Computed values

alpha-germanium, Bi–Sn defect pair (Bi_Ge–Sn_Ge), at the measured lattice, charge +1 by DFT (r2SCAN) => average partial charge from Bader analysis of 3 germanium atoms 3.2 Å away from the defect center -0.09 e, average partial charge from Bader analysis of 3 germanium atoms 3.4 Å away from the defect center -0.01 e, average partial charge from Bader analysis of 2 germanium atoms 4.2 Å away from the defect center 0.01 e, average partial charge from Bader analysis of 5 germanium atoms 4.3 Å away from the defect center 0.01 e, average partial charge from Bader analysis of 3 germanium atoms 5.1 Å away from the defect center 0.01 e, average partial charge from Bader analysis of 3 germanium atoms 5.2 Å away from the defect center 0.01 e
SrHfO3 (perovskite, 8 f.u.) with Zn-for-Hf substitution (×1) and O vacancy (×1), lowest arrangement found, stress-free, space group P1, pseudocubic axes a ≤ b ≤ c by PBEsol on r2SCAN+rVV10 geometries (remark: this method missed its lab check) => optical dielectric constant along the a axis 4.37, b-axis optical permittivity 4.40, high-frequency dielectric constant along c 4.42
ZrO2(-111) (monoclinic, hydroxylated, bridging OH at 4.5 nm⁻²), Zr atom (in C7H11NZr; bonded to N and 5 C, and to 3 O of the surface) of the adsorbed product of the step O-H* + O-Zr(C5H5)(NMe2)2* → (O)2Zr(C5H5)(NMe2)* + HNMe2 (earlier: ZrCp(NMe2)3 binds at O-H and loses NMe2 as HNMe2), coverage 0.75 per nm² by r2SCAN on r2SCAN+rVV10 geometries (remark: the product may have lower forms) => ground-state Bader charge of Zr 2.40 e, QTAIM charge of Zr in the presence of the core hole, including the hole's charge 2.33 e, core-hole-induced increase in the adsorbate's Bader electron count (overestimates CT) 0.50
rocksalt-structured AlN with 12.5% of its cation sites taken by Sr and 12.5% by Hf, stress-free, one quasi-random Al36Sr6Hf6N48 cell by DFT (PBEsol) (remark: not checked against measurements) => a 4.337 angstrom
the aqueous oxidation of the Si-H bond of Si(SiH3)F2-H (a cluster model of silicon) by H2O2 with HCl, 3 further explicit waters, etchant at 1 mol/L, its parts already together, multistep oxidation by ωB97M-V/SMD//B3LYP-D4 (remark: this method missed its lab check) => activation free energy at 25 °C (largest rise from the reactants or any earlier minimum) 102.5 kJ mol⁻¹, log10(k_Eyring/s⁻¹) per bond at 25 °C with 1 mol/L pre-associated etchant -5.2
Ta substituting for W in an isolated 2H-WS2 monolayer biaxially stretched by 2% by dielectric-dependent range-separated hybrid r2SCAN (remark: such values missed their lab check) => E(0/1-) - E_VBM 0.91 eV, E_CBM - E(0/1-) 1.51 eV, ε(0/-1) vs. vacuum -5.41 eV
diamond cubic Si [Fd-3m], S on Si's site next to interstitial Ni, charge +1, spin 1/2, about C1 symmetry, nucleus: Si with 1 S at 2.32 Å and 3 Si at 2.34 to 2.37 Å, 4.21 Å from the atom with the most spin by hybrid DFT (HSE06) (remark: the isotropic part lacks core polarization) => Fermi-contact hyperfine coupling a for silicon-29 -4.75 MHz, anisotropic part b of the silicon-29 hyperfine interaction (where A∥ = a + 2b) -5.35 MHz
amorphous 2:3:1 indium-gallium-zinc oxide, Ga atom (bonded to 4 O; to 5 O without the defect; 3.93 Å from the defect) at interstitial H (charge -1; as H on metal; nearest metals In at 1.8 Å, Zn at 1.9 Å, Ga at 2.3 Å, In at 2.6 Å and In at 3.5 Å) by DFT (r2SCAN) (remark: not checked against measurements; a learned potential made the glass; usually not the lowest form at this charge; includes a lasting rearrangement of the glass; without the cell's charged background, about 0.2 eV higher per unit of positive charge; with the core hole its sign may differ) => initial-state Ga 1s binding energy relative to the average for gallium in the defect-free film 0.12 eV, initial-state Ga 1s core-level shift (CLS) from the same atom's binding energy in the pristine structure 0.01 eV
wurtzite AlN [P63mc], P on N's site, net spin 1 μB at charge +1 and 0 μB at charge 0 by hybrid DFT (HSE06) (remark: such values missed their lab check) => FWHM at 0 K of the luminescence from electron capture by a centre of charge +1 0.55 eV
alpha-gallium mononitride, Be–Cd defect pair (Be_Ga–Cd_Ga), in its lowest form at each charge by hybrid DFT (HSE06) (remark: not checked against measurements) => Ω_rel for q = -1 with EF at the valence-band maximum 1.4 Å3, relaxation volume in charge state -1 with the Fermi level at the conduction band minimum -4.7 Å3, biaxial strain coefficient of the formation energy ((001) plane, tensile strain positive) in charge state -1, Fermi energy at the valence-band maximum 13 meV/%, strain derivative of the defect formation energy for uniaxial stress along [100] (tensile strain positive), charge state -1, EF at the VBM, minimum over defect orientations -16 meV/%, formation energy change per unit tensile strain under [100] uniaxial stress, highest value over orientations, q = -1, EF at the valence band maximum 15 meV/%
gaseous Si2H5, name: disilanyl radical by binary-encounter-Bethe (BEB) theory on G0W0 levels//ωB97X-D3(BJ) (remark: this method missed its lab check) => total electron-impact ionization cross section at the peak 9.47 Å²
amorphous indium-gallium oxide (1:5 In:Ga), O atom (bonded to 1 In and 2 Ga; 3.12 Å from the defect) (the lower in coupling of 2 such) at interstitial H (charge -1; as a hydroxyl; nearest metals Ga at 2.4 Å, In at 2.6 Å, Ga at 2.7 Å, Ga at 2.9 Å and Ga at 2.9 Å) by DFT (r2SCAN) (remark: such values missed their lab check; a learned potential made the glass; metals trap two of the electrons, and in HSE06 such forms are almost never as stable as charge +1) => ¹⁷O C_Q 2.94 MHz, quadrupolar asymmetry parameter ηQ 0.56
Ga_Zn-doped Zn2SnO4 (P4122) at 6.25% site fraction, 1.5×10²¹ Ga/cm³, periodic array of neutral dopants, site beside 6 O, at the undoped r2SCAN lattice, site symmetry 2, no spin-orbit coupling by DFT (r2SCAN) (remark: not checked against measurements; another form is close in energy, and other methods may prefer it) => root-mean-square matrix element for electron scattering by dopants, multiplied by the cell volume, at wavevector transfer 0.81 Å⁻¹ and 1.69 eV from the band edge 19 eV Å³
4H-carborundum, Cu substitutional on Si, 4H polytype, hexagonal (h) Si site, charge -2, 1 unpaired electron, no free-carrier scattering, averaged over directions by PBEsol (partly with r2SCAN force constants) + T-matrix and Boltzmann transport (remark: the same calculation in r2SCAN missed its lab check on dopants that give free carriers; the defect's scattering is probably a little low; leaves out scattering by the defect's spin or reorientation; rough, as its electronic state depends on the k-points; sensitive to a small gap between the defect's levels) => lattice contribution to the thermal conductivity at 300 K with 1 × 10¹⁷ defects per cm³ 421 W/mK, lattice thermal conductivity (LTC) with 1 × 10^18 defects/cm^3 at T = 300 K 388 W/mK, lattice thermal conductivity κl (300 K, 1e19 defects/cm³) 283 W/mK, κ_latt(300 K) at a defect concentration of 1×10²⁰ cm⁻³ 141 W/mK
freestanding rutile-type TiO2 (P42/mnm) nanosheet with (110) faces and a thickness of 6 cation layers, 2×1 cell, bare, doped with 1 La for Ti and 1 F for O per 38 Å² cell, dopants in the outermost cation layer by r2SCAN+rVV10 (remark: not checked against measurements) => solution energy (taking up hexagonal La2O3 and HF and giving off rutile TiO2 and H2O) -0.610 eV per La, Δ(E_vac,near − E_vac,far) on doping (faces near to and far from the dopants) -2.63 eV
hydroxyl-covered wurtzite-type ZnO(0001) bearing 5.6 bridge-bonded OH groups per square nanometer, C atom (in C4H10Ga; bonded to 2 H, C and Ga; one of 2 alike) of reacted GaEt3 (split into C4H10Ga (on O) and C2H5 (on Zn)), coverage 0.92 per nm² by PBEsol ΔSCF on r2SCAN+rVV10 geometries (remark: not checked against measurements; the slab has an unscreened polarization field; other products may be lower) => C 1s binding energy shift referenced to C bonded to 2 H, C and Ga in gaseous triethylgallium -2.61 eV